Computed values

DFT (PBEsol) predicts that a neutral Au vacancy (site 5 of 7) in MnAu14Ge (Amm2) (32-atom cell) has an average outward displacement of the defect's nearest neighbors of -0.061 angstrom and a largest atomic shift in the host crystal of 0.140 angstrom.

r2SCAN meta-GGA gives rhombohedral NiGdO$_3$ (R$\bar{3}$c, rhombohedral) an incompressibility of 201 GPa.

r2SCAN meta-GGA gives a (101)-oriented surface of tetragonal Mn$_2$TaTi$_3$ (P4/mmm, tetragonal) (11.3 Å thick) a mean nearest-neighbour (NN) spacing of 2.554 angstrom, a slab thickness d between the centres of the outermost atoms of 11.04 angstrom and a closest atom–atom distance of 2.372 angstrom.

MACE-MPA-0 (machine-learned potential) predicts that the (010) surface of InAlSb2 (Cm) (8.4 Å film) has a surface energy of 0.20 J/m².

r2SCAN meta-GGA predicts that K4ZnCdPbSn (Cm) has a volume of 36.7 Å³ per atom.

r2SCAN+SOC gives the point defect Mo$_\text{Sc}$ in tetragonal ZrScS (P4/nmm, tetragonal) (1 out of 8) a ΔE$_{sub}$ of 3.16 eV.

HSE12s predicts that the (10-10) surface of NiAs-type NbS (P63/mmc) (16.9 Å film) has a calculated bandgap of 0.00 eV.

DFT (PBEsol) gives C substituting for P in Ga3Al3N4P2 (P-4m2) (1 in 8) a ΔE$_{sub}$ of 0.61 eV.

PET-OMAD-S (machine-learned potential) predicts that the neutral point defect P$_\text{i}$ in monoclinic Ga$_6$NP$_3$As$_2$ (Pm, monoclinic) (24-atom supercell, elemental reference states) has an energy of formation of 1.29 eV.

HSE06 hybrid DFT predicts that a (100)-oriented surface of tetragonal Al$_5$NbTi$_2$ (I4/mmm, tetragonal) (5.9 Å thick) (remark: doubtful: it includes the strain energy of another functional's geometry) has a surface energy of 1.88 J/m².

r2SCAN meta-GGA predicts that a neutral As vacancy (site 1 of 4) in GaAl7As4Sb4 (R3m) (48-atom cell) has a M$_{tot}$ per cell of 1 μB and a max. atomic spin moment m$_s$ of 0.125 μB.

r2SCAN+rVV10 gives a sheet of Ni2PTe2 (P63/mmc) (1 layer) a cleaving energy of 0.38 J/m².

HSEsol predicts that a (010)-oriented surface of monoclinic GaPt$_3$Fe (C2/c, monoclinic) (14.5 Å thick) has a calculated bandgap of 0.00 eV.

WC gives the point defect Pb$_\text{Ti}$ in L12 Al$_3$Ti (x_Pb = 25%) a density of states within about 0.4 eV of the Fermi energy of 0.502 states/eV per atom.

HSE06 hybrid DFT gives cubic SnAuSb (P2$_1$3, cubic) a calculated bandgap of 0.00 eV.

DFT (PBEsol) predicts that SrPd2GeP (I4mm) has a density of states within about 0.4 eV of the Fermi energy of 0.487 states/eV per atom.

r2SCAN+rVV10 gives a (001)-oriented surface of tetragonal AuTi$_2$ (I4/mmm, tetragonal) (11.1 Å thick) (remark: doubtful: it includes the strain energy of another functional's geometry) a surface energy of 3.16 J/m².

HSE06 hybrid DFT gives a (11$\bar{2}$0)-oriented surface of trigonal PtTlAsO$_6$ (P312, trigonal) (7.6 Å thick) a calculated minimum direct band gap of 1.664 eV.

HSE06 hybrid DFT gives a (001) surface slab of ThC (≈8-Å-thick layer) a workfunction of 2.99 eV.

r2SCAN+D3(BJ)-ATM gives monoclinic ZnMg$_2$N$_2$ (C2/m, monoclinic) an E$_{form}$ of -0.63 eV per atom.

DFT (PBEsol) predicts that a (100)-oriented surface of monoclinic Pd$_7$Fe$_5$ (C2/m, monoclinic) (6.6 Å thick) has a surface energy of 2.35 J/m².

r2SCAN meta-GGA gives the point defect Al$_\text{In}$ in tetragonal In$_2$Ir$_2$Sr (I4/mmm, tetragonal) (1 out of 10) a density of states within about 0.4 eV of the Fermi energy of 0.492 states/eV per atom.

PET-OMat-S (machine-learned potential) predicts that a (10$\bar{1}$1)-oriented surface of rhombohedral Al$_4$Co$_3$ (R$\bar{3}$m, rhombohedral) (6.8 Å thick) has a surface energy of 2.04 J/m².

r2SCAN meta-GGA gives orthorhombic ZrFe$_2$O$_5$ (Cmcm, orthorhombic) a max. atomic spin moment m$_s$ of 3.966 μB.